{"formula": "amorphous Al2O3 with 7.2 OH per nm²", "case": "HfCl4 adsorbed on a full inhibitor layer of butylphosphonic acid (bound by BuPO3H2 + OH* → PC4H10O3* + H2O; 5.4 per nm²), less one molecule per cell,, 1.11 nm² cell", "xc": "r2SCAN+rVV10", "remark": "it binds more strongly between the inhibitors; one patch of a glass that a learned potential made; the reference layer relaxed to a lower form; the slab has a lower form", "closest Hf···O contact, Hf of the molecule to O of an inhibitor [Å]": 2.32, "height of the precursor's Hf relative to the undisturbed layer's topmost non-H atom [Å]": 0.5, "net Bader charge on the adsorbed molecule [e]": -0.04}
{"formula": "amorphous WO3 with 4.1 × 10¹⁴ OH/cm² (model of W native oxide)", "case": "tetrakis(dimethylamido)hafnium adsorbed on a full inhibitor layer of trimethoxy(propyl)silane (bound by Si(nPr)(OMe)3 + H* → SiC5H13O2* + CH4O; 2.0 per nm²), 1.46 nm² cell", "xc": "r2SCAN+rVV10", "remark": "its electronic state is in doubt; may be too low, as electrons probably enter the slab's coarsely sampled conduction band; one patch of a glass that a learned potential made; the adsorbed precursor has a lower state, perhaps behind a barrier", "closest Hf···O contact, Hf of the molecule to O of an inhibitor [Å]": 2.47, "height of the precursor's Hf relative to the undisturbed layer's topmost non-H atom [Å]": 0.0, "net Bader charge on the adsorbed molecule [e]": 0.25}
{"formula": "bare Pt(111) surface", "case": "HfCl4 adsorbed on a full inhibitor layer of trimethoxy(propyl)silane (bound by Si(nPr)(OMe)3 → SiC6H15O3* + ½ H2; 1.8 per nm²), 1.67 nm² cell", "xc": "r2SCAN+rVV10", "closest Hf···O contact, Hf of the molecule to O of an inhibitor [Å]": 2.26, "height of the precursor's Hf relative to the undisturbed layer's topmost non-H atom [Å]": 0.3, "net Bader charge on the adsorbed molecule [e]": -0.11}
{"formula": "bare W(110) surface", "case": "HfCl4 adsorbed on a full inhibitor layer of acetic acid (bound by AcOH → C2H3O2* + ½ H2; 7.4 per nm²), 1.48 nm² cell", "xc": "r2SCAN+rVV10", "closest Hf···O contact, Hf of the molecule to O of an inhibitor [Å]": 2.20, "height of the precursor's Hf relative to the undisturbed layer's topmost non-H atom [Å]": 2.5, "net Bader charge on the adsorbed molecule [e]": -0.09}
{"formula": "amorphous Si3N4 with 4.3 NH2 and 4.3 NH per nm²", "case": "HfCl4 adsorbed on a full inhibitor layer of acetylacetone (enol) (bound by Hacac + NH2* → C5H7O2* + NH3; 3.4 per nm²), 1.16 nm² cell", "xc": "r2SCAN+rVV10", "remark": "one patch of a glass that a learned potential made; the slab has a lower form", "closest Hf···O contact, Hf of the molecule to O of an inhibitor [Å]": 2.10, "height of the precursor's Hf relative to the undisturbed layer's topmost non-H atom [Å]": 1.9, "net Bader charge on the adsorbed molecule [e]": -0.10}
{"formula": "amorphous SiO2 with 4.1 OH per nm²", "case": "(cyclopentadienyl)trimethoxohafnium adsorbed on a full inhibitor layer of acetic acid (bound by AcOH + OH* → C2H3O2* + H2O; 3.4 per nm²), 1.45 nm² cell", "xc": "r2SCAN+rVV10", "remark": "one patch of a glass that a learned potential made; the slab has a lower form", "closest Hf···O contact, Hf of the molecule to O of an inhibitor [Å]": 2.47, "height of the precursor's Hf relative to the undisturbed layer's topmost non-H atom [Å]": 0.1, "net Bader charge on the adsorbed molecule [e]": 0.02}
{"formula": "bare Cu(111)", "case": "tetrakis(ethylmethylamido)hafnium adsorbed on a full inhibitor layer of acetylacetone (enol) (bound by Hacac → C5H7O2* + ½ H2; 2.7 per nm²), 1.48 nm² cell", "xc": "r2SCAN+rVV10", "remark": "the inhibitors move aside, over an unknown barrier", "closest Hf···O contact, Hf of the molecule to O of an inhibitor [Å]": 2.27, "height of the precursor's Hf relative to the undisturbed layer's topmost non-H atom [Å]": 1.8, "net Bader charge on the adsorbed molecule [e]": 0.00}
{"formula": "a-TiO2 with a surface OH coverage of 4.1 per nm²", "case": "HfCl4 adsorbed on a full inhibitor layer of trimethoxy(propyl)silane (bound by Si(nPr)(OMe)3 + H* → SiC5H13O2* + CH4O; 2.0 per nm²), 1.46 nm² cell", "xc": "r2SCAN+rVV10", "remark": "it binds more strongly between the inhibitors; one patch of a glass that a learned potential made", "closest Hf···O contact, Hf of the molecule to O of an inhibitor [Å]": 2.27, "height of the precursor's Hf relative to the undisturbed layer's topmost non-H atom [Å]": -0.1, "net Bader charge on the adsorbed molecule [e]": -0.11}